First-principles data

AgY2Ge in Amm2 by r2SCAN+rVV10 → formation energy -0.69 eV/atom
AgIn2Ni3 in P6/mmm by PBEsol → volume 16.4 Å³/atom